DFT results

formula; case; theory; remark; electron affinity [eV]
Sn2SSe; sheet; LDA; doubtful; 3.50
ScSbSTe2; 2D slab; r2SCAN; doubtful; 4.17
PbBrI; 2D slab; PBEsol; doubtful; 4.12
lead scandium telluride (PbSc2Te4); 2D slab; HSEsol; -; 4.40
tungsten sulfide (WS2); 2D slab; r2SCAN; -; 4.03
tungsten molybdenum telluride (WMoTe4); 2D slab, biaxial strain ε∥ = +2%; PBEsol; -; 3.92
SnSb2Te4; 2D slab, biaxial strain ε∥ = +1.5%; LDA; -; 4.67
titanium oxide (TiO2); 2D slab; PBE; doubtful; 4.35
WMoO6; sheet; PBEsol; doubtful; 7.92
ScSbSe2Te; 2D slab; PBE; doubtful; 4.90
gold bromide (AuBr); 2D slab; LDA; -; 3.55
tungsten selenide (WSe2); 2D slab; PBEsol+SOC; -; 3.59
TlGaSSe; 2D slab; PBEsol; doubtful; 4.19
indium gallium selenide (In5GaSe6); 2D slab; HSE06@PBE; doubtful; 4.01
KBr; sheet; PBEsol; -; 1.53
CdF2; sheet, +2% biaxial strain in its plane; PBE; -; 4.87
tin selenide (SnSe2); 2D slab, in the SnS2 lattice; HSE06; -; 4.93
tantalum rhenium sulfide (TaReS4); 2D slab; PW91; -; 4.51
zirconium tin sulfide (ZrSnS4); 2D slab; PBE; -; 6.28
W2S3Se; 2D slab, +4% uniaxial strain along the shortest lattice vector; HSE06; doubtful; 3.75
Bi3GaSe3Te3; sheet, on the lattice of Bi3SbSe3Te3; LDA; -; 5.20
MoW3S2Se6; 2D slab, biaxial strain ε∥ = -1.5%; PBE; doubtful; 3.47
GeSe; 2D slab, biaxial strain ε∥ = -3%; RPBE; doubtful: it relaxed to a cell whose proportions differ from the given one's by over 8%; 3.31
WSeTe; 2D slab, biaxial strain ε∥ = +1.2%; r2SCAN; -; 3.81